First-principles data

When an In atom (bonded to 5 O at 2.09 to 2.36 Å) in amorphous multicomponent oxide with In, Ga and Zn cations in a mole ratio of 5:1:6 (defect-free, quenched sample 3) is calculated with r²SCAN (remark: such values missed their lab check, which had only other elements; a learned potential made the glass), the ¹¹⁵In C_Q is 216 MHz and the quadrupole asymmetry parameter η is 0.33.
We ran r²SCAN on an O atom (bonded to 3 In and 1 Zn at 1.98 to 2.22 Å) in amorphous multicomponent oxide with In, Ga and Zn cations in a mole ratio of 2:3:1 (defect-free, quenched sample 2) (remark: such values missed their lab check; a learned potential made the glass) and found that its ¹⁷O quadrupole coupling constant (C_Q) is 1.44 MHz and its quadrupole asymmetry parameter η is 0.28.